1. ordered Mg₀.₂₅Zn₀.₇₅Se in P4̄3m, Co incorporated on the Zn sublattice (Co(Zn)), atomically ordered alloy: r2SCAN with HSE06 band edges (remark: this method missed its lab check on levels) no-phonon line energy for hole trapping by the defect in charge state -1 2.47 eV, reorganisation energy λ for hole capture by a centre of charge -1 0.23 eV, mean phonon energy of the q → q + 1 hole-capture transition with q = -1 25 meV, S (Huang–Rhys, lower bound) for h⁺ capture at q = -1 9.3, classical hole capture barrier from the configuration coordinate diagram (initial charge -1) 5.43 eV, photoluminescence linewidth at room temperature for recombination of a valence-band hole with the defect in charge state -1 0.27 eV